First-principles data

We ran DD-PBE0 on HSE06 geometries on a vacancy of N in wurtzite AlN [P63mc] (charge -2, spin 1/2, about Cs symmetry, nucleus: Al with 3 N at 1.95 to 1.96 Å, 2.69 Å from the atom with the most spin, mean of 2 alike) (remark: the isotropic part lacks core polarization) and found that its isotropic ²⁷Al HFCC is 315 MHz and its ²⁷Al anisotropic hyperfine constant b (A∥ = a + 2b) is 20.1 MHz.